Simulation summary

the gas-phase dissociative ionization e⁻ + TiClI → TiI⁺ + Cl + 2 e⁻ by B2GP-PLYP-D3(BJ)//ωB97X-D3(BJ) (remark: not checked against measurements) → thermochemical threshold energy at 0 K 11.80 eV
bare TiN(100), reaction [C2H3O2]* + HfCl4 → Cl* + [C2H3O2]HfCl3* at a full inhibitor layer of acetic acid (bound by AcOH → C2H3O2* + ½ H2; 5.6 per nm²), 1.78 nm² cell, gas at 10 Pa by transition-state theory on r2SCAN+rVV10 (remark: not checked against measurements; from a constrained structure, not a true saddle; with estimated vibrations) → Arrhenius activation energy of the reaction from the adsorbed state (250 °C) 1.18 eV, log10 of the prefactor of the reaction from the adsorbed state in s⁻¹ (250 °C) 11.6, log10 of the rate constant of the reaction from the adsorbed state in s⁻¹ (250 °C) 0.2, log10 of the reaction probability per collision (250 °C) -13.6
cluster of 2 Cu atoms on freestanding single-layer MoS₂ with one S vacancy per 16 top-layer S sites, most stable of the structures adsorbed flat by r2SCAN+rVV10 → shortest Cu-Cu distance within the cluster 2.30 Å, shortest distance to a surface S atom 2.20 Å, net Bader charge on the cluster 0.44 e, net Hirshfeld spin moment on the cluster 0.2 μB, adhesion energy against the free cluster frozen in this shape (positive if bound) 3.66 eV
bare Rh(111) surface, N atom (in N2; bonded to N, and to Rh of the surface) of reacted N2O (split into N2 (on Rh) and O (on Rh)), at a coverage of 1.01/nm² by PBEsol ΔSCF on r2SCAN+rVV10 geometries (remark: other products may be lower) → core-level N 1s binding energy (from the Fermi level, calibrated to one measured line) 400.44 eV
reaction Mo(acac)* + O* → Mo(CH3C(O)CC(CH3)O)* + OH* on Mo(110), acac: acetylacetonate by harmonic transition-state theory on RPBE//rev-vdW-DF2 (remark: the barrier may be far too high, as the path may not begin at the reactant's lowest pose) → log10 of the forward rate constant in s⁻¹ (200 °C, per site at unit coverages) -6.5, log10 of the forward rate constant in s⁻¹ (300 °C, per site at unit coverages) -3.1, log10 of the forward rate constant in s⁻¹ (400 °C, per site at unit coverages) -0.7, log10 of the backward rate constant in s⁻¹ (300 °C, per site at unit coverages) 2.5
gas-phase reaction VMe4 + NH3 → VMe3(NH2) + CH4 by ωB97M-V//PBE0-D3(BJ) (remark: not checked against measurements) → reaction enthalpy at 298 K -109.7 kJ/mol, Gibbs energy of reaction at 298 K and 1 bar -109 kJ/mol, Gibbs energy of reaction at 500 K and 1 bar -109 kJ/mol, Gibbs energy of reaction at 700 K and 1 bar -109 kJ/mol
thermal ALD of Ru on Ru(0001) from Ru(CH3)Cp(CO)2, then (CH3)3CNH2, doses: 10 Pa for 2 s then 100 Pa for 10 s, with 5 s purges by a mean-field microkinetic model on rev-vdW-DF2 (worse than guessing on published processes) (remark: this model missed its lab check; the model has no sink for the precursor's carbon, so any that stays limits growth; no growth of Ru, with solid C favoured; that may be false, as this functional puts deposition too far uphill) → net Ru growth per cycle (100 °C) 0.00 atoms/nm², net Ru growth per cycle (200 °C) 0.00 atoms/nm², net Ru growth per cycle (300 °C) 0.00 atoms/nm², net Ru growth per cycle (400 °C) 0.00 atoms/nm²
substrate-free HfO₂ film with a thickness of 5 cation layers, cut parallel to the (111) plane of the polar Pca21 crystal, polar axis along c, 2 O per surface replaced by 2 F each, per 45 Å² cell by r2SCAN+rVV10 (remark: the same calculation in HSE06 missed its lab check; it may have no barrier to the lower form; only metastable; the k-mesh can miss a band edge) → ionisation energy (from the bulk band edge, polarization's positive face) 8.24 eV, ionisation energy (from the bulk band edge, polarization's negative face) 9.89 eV
OSG network (SiCOH) of composition Si₂₂C₂₂O₃₃H₆₆ with as many CH3 groups as silicon atoms, one Ar atom, at the bottleneck of one simulation cell, centered 1.66 Å from the nearest atom of the unperturbed glass, shortest guest–host contact Ar···H 2.53 Å by r2SCAN+rVV10 (remark: not checked against measurements; the glass is a bond-switching model; the gas only turns or shifts at the saddle; one of the path's saddles is unconfirmed, so the barrier may be too low) → barrier to permeation (highest point of the easiest path through the glass, relative to the free gas) 0.25 eV, barrier to diffusion (highest point of the easiest path through the glass, relative to the lowest site) 0.43 eV, zero-point correction to the barrier to permeation 0.01 eV
O at an interstitial site in amorphous InGaZnO₄ formed by cooling at 3 K/ps, peroxo site, q = 0 geometry: d(O–Ga) = 1.92 Å, d(O–In) = 2.22 Å, d(O′–Ga) = 1.94 Å, d(O′–In) = 2.14 Å by DD-PBE0 (remark: a learned potential made the glass; not checked against measurements, and a related check on crystals missed; a single hole may be bound too weakly; one site in one model) → transition level below conduction band (0/-1) 0.67 eV, transition level below conduction band (-1/-2) 1.38 eV, transition level above valence band (0/-1) 2.84 eV, transition level above valence band (-1/-2) 2.13 eV
N on O's site in amorphous In-Ga oxide (In:Ga = 3:1), at an O site originally bonded to Ga at 1.84 Å, Ga at 1.98 Å, In at 2.24 Å, In at 2.43 Å by DD-PBE0 (remark: a learned potential made the glass; not checked against measurements, and a related check on crystals missed; one site in one model) → reaction energy of filling the O vacancy (negative if favourable) (from ½N2, charge 0 when empty and -1 when filled, Fermi level at the conduction band minimum) -0.05 eV, reaction energy of filling the O vacancy (negative if favourable) (from ½N2, charge +2 when empty and -1 when filled, Fermi level at the conduction band minimum) 0.36 eV
HF + Ge(OH)₃(NHGe(OH)₃) → Ge(OH)₃(NH₂) + GeF(OH)₃ (in water), solutes in molecular (undissociated) form, 1 M in pure water, implicit solvation only by ωB97M-V/SMD//B3LYP-D4 (remark: checked against only a few measurements; the continuum hydrates HF too weakly) → Gibbs energy of reaction at 25 °C -44.5 kJ/mol, electronic energy of reaction -29.2 kJ/mol
defect complex of an oxygen vacancy and an added hydrogen atom near the a-Al₂O₃/a-InGaZn₄O₇ heterointerface, a-InGaZn₄O₇ side of interface 1, d = 2.2 Å by HISS (remark: one site in one model; shallow levels aren't counted; the passivant doesn't stay bonded at the defect; includes a wider rearrangement of the stack; its depth differs with its charge) → stable charge with the Fermi level at the VBM of amorphous InGaZn4O7 3 e, stable charge with the Fermi level at the CBM of amorphous InGaZn4O7 1 e
sinoite (Si₂ON₂), Mnᵢ defect by r2SCAN with HSE06 band edges (remark: a lower state may be missing) → highest stable charge 2 e, lowest stable charge -3 e
low quartz (SiO₂), Cd(Si) defect, spin-polarized, total moment 4 μB at charge state +2 and 3 μB at charge state +1, not the lowest-energy structure but a metastable one at charge state +1 by r²SCAN (remark: the same atoms are lower as another defect; the spin is unsure; one charge would lose its carrier to a band; this method missed its lab check) → transition level above valence band (+2/+1) -0.64 eV, transition level below conduction band (+2/+1) 7.24 eV
wurtzite AlN with Zn on 8.33% of the cation sites and Ta on 4.17% of the cation sites, stress-free, one quasi-random Al42Zn4Ta2N48 cell by r2SCAN+rVV10 → volume per cation site 21.27 Å³, c/a ratio 1.600, mean internal parameter u 0.3817